Computed values

We ran DFT-LDA on a neutral S vacancy (site 2 of 4) in TiMoS2Se2 (P3m1) (36-atom cell, from the pure elements) (remark: doubtful: it includes the strain energy of another functional's geometry) and found that its defect formation energy is 3.79 eV.
When a neutral zirconium antisite on the hafnium site (ZrHf) in ZrHfC2 (R-3m, no. 166) (28-atom host supercell, chemical potentials taken from the elemental phases) is calculated with PET-MAD-S 1.6 (machine-learned potential), the defect formation energy is 0.15 eV.
When a neutral vacant nitrogen site (VN) in Ti4CN (Cmmm, no. 65) (24-atom host supercell, chemical potentials taken from the elemental phases) is calculated with PET-OMAD-S (machine-learned potential), the defect formation energy is 4.96 eV.
When a neutral vacant niobium site (VNb) in NbTa2C3 (P-3m1, no. 164) (24-atom host supercell, chemical potentials taken from the elemental phases) is calculated with GGA-PBE (remark: doubtful: it includes the strain energy of another functional's geometry), the defect formation energy is 3.85 eV.
We ran GGA-PBEsol on neutral oxygen in an interstitial position (O_i) in Zr2N (P4_2/mnm, no. 136) (in the zirconium-rich limit, using a cell of 24 atoms) and found that its defect formation energy is -4.67 eV.
When neutral fluorine in an interstitial position (F_i) in TiZrHfGeO8 (I-4, no. 82) (24-atom host supercell, chemical potentials taken from the elemental phases) is calculated with r²SCAN (remark: doubtful: it includes the strain energy of another functional's geometry), the defect formation energy is 1.26 eV.
When a neutral vacant palladium site (VPd) (next to 6 Pd and 2 Zn) in Zn5Pd5YLa (P3m1, no. 156) (36-atom host supercell, chemical potentials taken from the elemental phases) is calculated with GGA-PBE (remark: doubtful: it includes the strain energy of another functional's geometry), the defect formation energy is 1.24 eV.
We ran DFT-LDA on a neutral vacant aluminum site (VAl) (next to 4 As) in Al5PAs3Sb (R3m, no. 160) (40-atom host supercell, chemical potentials taken from the elemental phases) (remark: doubtful) and found that its defect formation energy is 3.39 eV.